At the GGA-PBEsol level, ZrTaTi2Si4 (space group Pmm2, No. 25) (at 6 GPa) shows a computed bandgap energy of 0.0 eV.
According to PET-OMat-S (machine-learned potential), Cr2As (space group P4/nmm) (+1% biaxial strain in the (001) plane) has an elastic strain energy of 1.781 meV/atom and a half-trace of the in-plane stress tensor (compression negative) of 1.957 GPa.
At the PBE+D3(BJ) level, ReSSe (space group R3m) shows a formation enthalpy of -0.2 eV per atom.
According to GGA-PBEsol, Ca2PbZrO6 (space group Fm-3m) has a lowest zone-centre optic mode frequency (negative when imaginary) of -239.2 cm-1.
At the MS2 level, M'-YTaO4 (space group P2/c, No. 13) shows an average electron effective mass of 1.86 m_0.
According to HSE, Ba4Y2ScInSe10 (space group Cm, No. 8) has a computed minimum vertical band gap of 2.375 eV.
At the vdW-DF-cx level, BePbSTe (space group R3m, No. 160) (+2.4% uniaxial strain along [11-20], other dimensions held) shows an average band velocity magnitude at EF of 10.64 10⁵ m/s.
According to MACE-MPA-0+D3(BJ) (machine-learned potential), K2Hg2BiSb (space group P-6m2) (remark: doubtful: it relaxed to a cell whose proportions differ from the given one's by over 8%) has an elastic stiffness constant C44 of 13.48 GPa.